First-principles data

RPBE//rev-vdW-DF2 gives the reaction CH3CH2OH* → CH3CHOH* + H* on Mo(110) precovered with 1.1 PhMe per nm² (1.75 nm² cell) (remark: the clean surface's cell may differ in width) an energy of the transition state less that on the clean surface, both relative to the gas of 0.11 eV. RPBE//rev-vdW-DF2 predicts that Rh(acac)3(ads) → Rh(CH3C(O)CHC(CH2)O)(acac)2(ads) + H(ads) on acac-precovered Rh(211) (1.1 acac/nm²) (1.78 nm² cell, acac: acetylacetonate) (remark: the barrier may be too high, as the path starts above the reactants' lowest state) has an energy of the transition state less that on the clean surface, both relative to the gas of 1.44 eV. rev-vdW-DF2 gives the reaction Ru(CH2CHCH2)2(cod)* → Ru(CH2CHCH2)(CH2CHCH)(cod)* + H* on Ru(0001) precovered with 7.5 NH per nm² (1.59 nm² cell, cod: 1,5-cyclooctadiene) (remark: this method missed its lab check on clean surfaces' barriers; the layer has a lower arrangement that the search missed; it binds differently on the clean surface) an energy of the transition state less that on the clean surface, both relative to the gas of 0.65 eV. r²SCAN+rVV10//rev-vdW-DF2 predicts that CH3OH* → CH3O* + H* on Ir(111) precovered with 2.9 CH2CHCH2/nm² (lateral cell area: 1.03 nm²) (remark: the same calculation in rev-vdW-DF2 missed its lab check on clean surfaces' barriers; it binds differently on the clean surface) has an energy of the transition state less that on the clean surface, both relative to the gas of 0.01 eV.